Simulation summary

formula & case & method & perpendicular height of nitrogen measured from the outermost atoms of the clean surface [Å] & distance between N and the closest Ti atom [Å] & distance between N and the closest Al atom [Å] & distance from N to its nearest N neighbor in the adlayer [Å] & Bader charge of the nitrogen atom [e] \\
\hline
Al-terminated Al$_{3}$Ti(110) with N at the transition state for inward diffusion & the most weakly bound atom of an adsorbed layer of 5.7 N atoms/nm² (4 per cell), with the others left on the surface, between its most stable site on the surface and that up to 2.15 Å deep & rev-vdW-DF2 & -0.33 & 1.85 & 1.85 & 2.97 & -1.92 \\